First-principles data

Compound	Symmetry	System	Functional	Result
Li2Nb2O3S3	R3	-	GGA-PBEsol	a 5.662 angstrom; cell parameter along the c axis 15.79 angstrom; mass density 3.908 g/cm3; avg. NN distance r_NN 2.113 angstrom
PdZnP4	Pc	-2% uniaxial strain along [001]	GGA-PBEsol	a 5.957 angstrom; unit-cell edge length b 4.878 angstrom; cell parameter along the c axis 7.411 angstrom; mass density 4.952 g/cm3; avg. NN distance r_NN 2.246 angstrom; minimum first-shell distance around P 2.198 angstrom
NaLaZr2O6	Fm-3m	-	r²SCAN	a 8.238 angstrom; mass density 5.232 g/cm3; avg. NN distance r_NN 2.230 angstrom
Tl3VSe4	I-43m	-	GGA-PBEsol	a 7.659 angstrom; mass density 7.245 g/cm3; avg. NN distance r_NN 2.595 angstrom